Crystal	Space group	Functional	Volume [Å³/atom]
KNaCaSn	No. 216	B1WC	30.1